Calculated properties

When monoclinic GdRh5Cd3B (P2/m, no. 10) is calculated with r2SCAN meta-GGA, the magnetic moment per atom is 0.0 μB/atom. We ran r2SCAN meta-GGA on ThMn5 (Amm2) (remark: the magnetic order is undecided) and found that its magnetic moment per atom is 0.5 μB/atom.